Simulation summary

- BaIn6Al2 in P4/mmm: LDA (remark: doubtful) mean density of states in a window of roughly ±0.2 eV centred on EF 0.556 states/eV per atom
- PuPt₂Si₂ in P4/nmm, +1.5% biaxial strain in the (001) plane: LDA (remark: not the ground state) mean density of states in a window of roughly ±0.2 eV centred on EF 2.394 states/eV per atom, spin polarization ratio near the Fermi energy 79.55 %, highest spin moment of any atom 5.020 μ_B
- V₆WFe in Amm2, +1% biaxial strain in the (001) plane, other dimensions held: AM05 mean density of states in a window of roughly ±0.2 eV centred on EF 1.094 states/eV per atom
- NbO (niobium monoxide) in P4/nmm: vdW-DF3-opt2 mean density of states in a window of roughly ±0.2 eV centred on EF 0.729 states/eV per atom, ⟨vF⟩ 3.388 10⁵ m/s
- BaEr2PdO5 in Immm: PBEsol mean density of states in a window of roughly ±0.2 eV centred on EF 1.164 states/eV per atom, spin polarization ratio near the Fermi energy -79.58 %, highest spin moment of any atom 2.673 μ_B
- Ru₅Al₂In in Cmmm, on the lattice of Ni5Al2In: PBEsol mean density of states in a window of roughly ±0.2 eV centred on EF 1.015 states/eV per atom
- CsRbIrCl₄Br₂ in I4̄m2, +3.6% biaxial strain in the (001) plane, other dimensions held: optB88-vdW (remark: doubtful: the smearing may have much effect on the result) mean density of states in a window of roughly ±0.2 eV centred on EF 1.253 states/eV per atom, highest spin moment of any atom 0.000 μ_B
- Pd₂NiIn in P4/mmm: r²SCAN+SOC mean density of states in a window of roughly ±0.2 eV centred on EF 0.687 states/eV per atom, highest spin moment of any atom 0.609 μ_B, maximum magnitude of the site-projected orbital moment 0.054 μ_B
- TiSe2 in P63mc, -2% biaxial strain in the (0001) plane: rev-vdW-DF2 mean density of states in a window of roughly ±0.2 eV centred on EF 0.349 states/eV per atom, elastic strain energy 6.411 meV per atom, average in-plane stress (σxx + σyy)/2 (tensile > 0) -2.476 GPa
- TaW₂S₂Se₄ in P3m1: r²SCAN+rVV10 mean density of states in a window of roughly ±0.2 eV centred on EF 0.437 states/eV per atom
- Ta₈Si in I4/mmm: MS-B86bl mean density of states in a window of roughly ±0.2 eV centred on EF 0.877 states/eV per atom
- IrCo₂PdGa₄ in R3̄m: PBEsol mean density of states in a window of roughly ±0.2 eV centred on EF 0.438 states/eV per atom, spin polarization ratio near the Fermi energy -6.54 %, Hill shear modulus 55.44 GPa, Hill Young's modulus EH 151.6 GPa, elastic stiffness coefficient c11 276.1 GPa, elastic stiffness coefficient c12 154.8 GPa
- HfMn2Zn3 in P4/mmm, on the lattice of HfTi2Zn3: r2SCAN mean density of states in a window of roughly ±0.2 eV centred on EF 0.567 states/eV per atom, spin polarization ratio near the Fermi energy -20.05 %, Hill shear modulus 39.62 GPa, Hill Young's modulus EH 102.4 GPa, elastic stiffness coefficient c11 102.9 GPa, elastic stiffness coefficient c12 79.67 GPa
- Ti2Sb in P63/mmc: LDA mean density of states in a window of roughly ±0.2 eV centred on EF 1.307 states/eV per atom
- Cu3AsCl3 in Pm: GAM mean density of states in a window of roughly ±0.2 eV centred on EF 0.152 states/eV per atom
- Mg3Y2Co2 in Cmmm, +2.4% shear strain between [100] and [010]: r2SCAN mean density of states in a window of roughly ±0.2 eV centred on EF 0.663 states/eV per atom, elastic strain energy 1.138 meV per atom, shear stress τ 0.706 GPa
- Zr₂CoNiSi₂ in C2/m, +1.5% uniaxial strain along [100]: r²SCAN+SOC mean density of states in a window of roughly ±0.2 eV centred on EF 0.553 states/eV per atom
- ZnTe (zinc telluride) in P6₃/mmc: r2SCAN mean density of states in a window of roughly ±0.2 eV centred on EF 0.267 states/eV per atom, ⟨vF⟩ 4.965 10⁵ m/s
- Sc2RuPd in Fm-3m: rSCAN mean density of states in a window of roughly ±0.2 eV centred on EF 0.355 states/eV per atom, ⟨vF⟩ 5.047 10⁵ m/s
- YNi₂In in P6₃/mmc: LDA mean density of states in a window of roughly ±0.2 eV centred on EF 0.659 states/eV per atom
- Y₂AgCd in P4/mmm, +3.6% biaxial strain in the (001) plane: MS2 mean density of states in a window of roughly ±0.2 eV centred on EF 0.796 states/eV per atom, ⟨vF⟩ 3.796 10⁵ m/s
- NiAuPd3Ga in P-6m2: HSE06 mean density of states in a window of roughly ±0.2 eV centred on EF 0.272 states/eV per atom
- AuAgPd₂In₂ in P3m1: AM05 mean density of states in a window of roughly ±0.2 eV centred on EF 0.380 states/eV per atom
- RuNi₃Cu₄ in Cmm2: r2SCAN mean density of states in a window of roughly ±0.2 eV centred on EF 0.918 states/eV per atom, spin polarization ratio near the Fermi energy -51.92 %, Hill shear modulus 70.00 GPa, Hill Young's modulus EH 187.0 GPa, highest spin moment of any atom 1.150 μ_B, ν_VRH 0.336